{"formula": "ErRu3Si2", "sg": "Imma", "case": "compare: mixture", "xc": "RPBE against the same mixture", "energy in RPBE above the mixture of its competing phases [meV per atom]": 82}